Calculated properties

With HISS, we obtain for a P substitutional on O in baddeleyite-type HfO2 (at the O site with 4 Hf neighbors (average distance 2.20 Å), spin moment 0 μB in the +5 charge state and 1 μB in the +4 charge state, with the +5 charge state in a metastable structure) (remark: it has rearranged away from the named sites; one charge is never the lowest (negative U); an unsure charge correction) a generalized coordinate change ΔQ, charge states +5/+4 of 6.81 amu^½ Å and a maximum atomic displacement between charge states +5 and +4 of 0.87 Å.
Calculations on an interstitial C atom in β-N4Si3 (space group P63/m, No. 176) (N↑ − N↓ equivalent to 2 μB at q = 0 and 1 μB at q = -1) with hybrid DFT (HSE06) yield a generalized coordinate change ΔQ, charge states 0/-1 of 2.85 amu^½ Å and a maximum atomic displacement between charge states 0 and -1 of 0.37 Å.
With hybrid DFT (HSE06), we obtain for an interstitial N atom in α-quartz O2Si (space group P3221, No. 154) (total magnetization (μB): 1 for q = -2, 0 for q = -3, metastable minimum for q = -3) (remark: one charge is never the lowest (negative U); an unsure charge correction) a generalized coordinate change ΔQ, charge states -2/-3 of 9.74 amu^½ Å and a maximum atomic displacement between charge states -2 and -3 of 0.67 Å.
Calculations on the H-Fe pair (H_i–Fe_i) in Si-I (total magnetization (μB): 2 for q = +1, 3 for q = 0, metastable minimum for q = +1) with DFT (r2SCAN) (remark: the spin is unsure) yield a generalized coordinate change ΔQ, charge states +1/0 of 1.01 amu^½ Å and a maximum atomic displacement between charge states +1 and 0 of 0.11 Å.